Simulation summary

MgHfSiO$_{5}$ (Cc, monoclinic) by r²SCAN+D3(BJ) -> CBM effective mass 0.58 m_e
NaBeP (P4/nmm, tetragonal) by r2SCAN meta-GGA -> CBM effective mass 0.45 m_e
BaSb$_{2}$Te$_{4}$ (R-3m, rhombohedral) by SCAN -> CBM effective mass 0.14 m_e
Sr$_{3}$CaO$_{4}$ (Cmmm, orthorhombic) by HSE06 hybrid DFT (remark: doubtful) -> CBM effective mass 0.53 m_e
La2AlSbTe6 (Cm) by rVV10 (remark: doubtful) -> CBM effective mass 0.25 m_e
Al$_{2}$TeS (C2/m, monoclinic) by rVV10 -> CBM effective mass 0.38 m_e
Ga$_{3}$ScO$_{6}$ (R-3, rhombohedral) by mTASK -> CBM effective mass 0.32 m_e
Co$_{2}$Ir$_{2}$Sb$_{4}$TeSe$_{3}$ (P1, triclinic) by r2SCAN meta-GGA (remark: doubtful) -> CBM effective mass 0.50 m_e